Simulation summary

r²SCAN gives Ge$_3$InIr$_4$La$_2$ (#115) a density of electronic states at ε$_F$ of 0.61 per eV per atom. r²SCAN predicts that AuCu$_4$Ga$_3$Y$_2$ (#115) has a stiffness matrix element C$_{11}$ of 128 GPa, a stiffness matrix element C$_{12}$ of 88.9 GPa, a stiffness matrix element C$_{13}$ of 99.7 GPa, a stiffness matrix element C$_{33}$ of 139 GPa, a stiffness matrix element C$_{44}$ of 37.2 GPa and a stiffness matrix element C$_{66}$ of 35.8 GPa. r²SCAN gives Li$_3$Rh$_2$S$_6$U (#12) a ΔH$_f$ of -1.2 eV atom⁻¹. r²SCAN+U+rVV10 gives Mn(CO3)(SO4) (P21/m) a main component V$_{zz}$ of the EFG tensor at S of 1.10 ×10²¹ V/m², a η of the EFG at S of 0.49, a magnitude of C$_Q$(S) of 1.84 MHz and a highest pure quadrupole resonance frequency of sulfur of 0.955 MHz. r²SCAN predicts that As$_2$MoTi (#26) (remark: metallic, and in good metals electrons carry most of the heat) has a K/G of 1.66, a longitudinal wave velocity of 5.95 km s⁻¹, a transverse speed of sound of 3.43 km s⁻¹, an average sound velocity of 3.81 km s⁻¹, a T$_{Debye}$ of 444 K and a lower limit of lattice thermal conductivity of 1.1 W/m-K. r²SCAN gives CoCuGe$_2$La (#119) a net magnetization of 0.4 μB per atom. r²SCAN gives Li$_4$MgO$_6$Re (#5) an absolute local spin moment on Re including SOC of 0.40 μB. r²SCAN gives dipalladium trioxide (Pd$_2$O$_3$) (#65) a color coordinate L* of 72, a CIELAB a* of 1, a CIELAB b* (+ yellow, − blue) of 4 and a metric chroma C*$_{ab}$ of 4.